Computed values

formula & space group & case & theory & ¹⁴N isotropic hyperfine coupling constant [MHz] & nitrogen-14 anisotropic hyperfine parameter (A∥ − a)/2 [MHz] & ¹⁴N nuclear quadrupole coupling constant [MHz] & spin density integrated over the atom's Voronoi cell [electrons] \\
\hline
c-BN & - & C_N–V_B center, charge -1, spin 1/2, about Cs symmetry, nucleus: N with 3 B at 1.50 to 1.52 Å, with the most spin, mean of 2 alike & DD-PBE0 on HSE06 geometries & 45.0 & 23.5 & 0.96 & 0.435 \\
AlN & - & Hf_Al–N_i center, charge +1, spin 1/2, about C1 symmetry, nucleus: N with 1 N at 1.34 Å, 1 Al at 1.80 Å and 1 Hf at 2.05 Å, part of the defect and with the most spin & DD-PBE0 on HSE06 geometries & 22.6 & 29.3 & -4.23 & 0.557 \\
GaN & - & Ag_Ga, charge +1, spin 3/2, about C3v symmetry, nucleus: N with 3 Ga at 1.95 to 1.96 Å and 1 Ag at 2.14 Å, 2.14 Å from the atom with the most spin, mean of 4 alike & DD-PBE0 on HSE06 geometries & 7.32 & 7.04 & 2.68 & 0.493 \\
β-Si3N4 & P63/m & Hf on Si's site next to Si on N's site, charge -2, spin 1/2, on the N site with 3 Si at a mean 1.74 Å, about C1 symmetry, nucleus: N with 3 Si at 1.74 to 1.75 Å, 2.79 Å from the atom with the most spin & DD-PBE0 on HSE06 geometries & 11.1 & 2.10 & -2.39 & 0.048 \\